Computed values

Q: What does DFT-HSE06 give for a two-dimensional crystal of B2PN (uniaxially strained by +0.8% along a shortest lattice vector)?
A: The computed smallest valence-to-conduction band gap at the same k-point is 3.028 eV.